DFT results

Formula  Space group  Theory  Result
beta-cadmium(II) oxalate  -  r²SCAN shifted to the HSE06 gap  refractive index n for 589 nm light polarised at 25° to the c axis 1.61; b-axis refractive index at 589 nm 1.66; principal refractive index at 589 nm (58° from a) 1.93
trigonal LaCsGeI6  P312  r²SCAN+rVV10 shifted to the HSE06 gap  n(E ⊥ c) at 589 nm 2.21; refractive index nc at 589 nm 2.14
rhombohedral OsLa7Br12  R-3  r²SCAN+rVV10 shifted to the HSE06 gap  n(E ⊥ c) at 589 nm 2.31; refractive index nc at 589 nm 2.12
triclinic C13H14N2O5S  P-1  r²SCAN+rVV10 shifted to the HSE06 gap  principal refractive index at 589 nm (43° from a) 1.67; refractive index n for 589 nm light polarised at 47° to the c axis 1.87; principal refractive index at 589 nm (41° from b) 2.19
trigonal SnBiSbO6  P-31c  r²SCAN shifted to the HSE06 gap  n(E ⊥ c) at 589 nm 2.17; refractive index nc at 589 nm 2.15
rhombohedral AuFr3S2  R-3c  r²SCAN+rVV10 shifted to the HSE06 gap  n(E ⊥ c) at 589 nm 2.01; refractive index nc at 589 nm 2.27
Cu(NH3)2Cl2  Cmcm  r²SCAN+rVV10 shifted to the HSE06 gap  a-axis refractive index at 589 nm 1.74; b-axis refractive index at 589 nm 1.90; refractive index nc at 589 nm 1.74
monoclinic W3Ca2O8  Cm  r²SCAN+U shifted to the HSE06 gap  refractive index at 589 nm nearly parallel to a* 2.16; refractive index n for 589 nm light polarised at 3° to the c axis 2.99; b-axis refractive index at 589 nm 3.07